With HSEsol, we obtain for NiAs-type SnAu an energy of formation of -0.1 eV/atom. When it is measured, the formation enthalpy is -31 kJ/mol, or -0.16 eV/atom (nickel arsenide structure).

With r²SCAN-L, we obtain for tetragonal zinc(II) fluoride an energy of formation of -2.4 eV/atom. As measured, ZnF2 (P42/mnm) has a formation enthalpy of -764.4 kJ/mol, or -2.641 eV/atom (298 K, fluorine bomb calorimetry).

With optB86b-vdW, we obtain for Rh3Th7 [No. 186] an energy of formation of -0.6 eV/atom. Experimentally, Rh3Th7 (P63mc) has a formation enthalpy of -0.7849 eV/atom (hexagonal, 298 K).

With revPBE, we obtain for gadolinium orthoaluminate perovskite [No. 62] an energy of formation of -3.1 eV/atom. As measured, it has a formation enthalpy of -1785 kJ/mol (perovskite, 298 K).

Calculations on HgGdCsSe3 [No. 63] with HSEsol yield an energy of formation of -1.4 eV/atom.

With MACE-MPA-0 (a learned potential that was trained on PBE), at its own relaxed structure and not DFT's, we obtain for WCl4 (tungsten(IV) chloride) [No. 12] (remark: in space group Immm) an energy of formation of -0.8 eV/atom. Measurements on it find a formation enthalpy of -443.1 kJ/mol, or -0.9185 eV/atom (298 K).

With LDA, we obtain for rock-salt ytterbium monoarsenide an energy of formation of -1.2 eV/atom. When it is measured, the formation enthalpy is -61.8 kcal/mol (NaCl structure).

Calculations on In4P6S18 [No. 14] with B3LYP (remark: it relaxed far from the starting structure) yield an energy of formation of -0.4 eV/atom.